LaAuIn in Pnma, (010) surface, 9.6 Å film by HSE (remark: doubtful: the gap is so narrow that the bands may be crossed or inverted) -> theoretical smallest direct gap 0.097 eV
Ni7Si in Fm-3m, Al substituting for Si, 1 in 4 by GGA-PBEsol -> substitution energy 0.28 eV
Mg2Pd2In3 intermetallic in #12, (100) facet, 9.1 Å film by HSE -> work function 3.92 eV
Ge4S2SeTe (010) in #11, 7.8 Å film by HSE -> electron affinity 3.93 eV